First-principles data

PBEsol on HSE06 geometries gives the Al-vacancy pair (AlLa–VO) in hexagonal La2O3 (P-3m1) (charge -1, spin 1/2, on the O site with 4 La at a mean 2.39 Å, about Cs symmetry, nucleus: La with 7 O at 2.36 to 2.77 Å, 4.01 Å from the atom with the most spin, mean of 2 alike) (remark: hardly checked against measurements for such a metal; the orbital term is left out, and may be large; the isotropic part lacks core polarization) an A_iso(¹³⁹La) of 8.29 MHz and an anisotropic ¹³⁹La hyperfine coupling constant b (A∥ = a + 2b) of 0.26 MHz.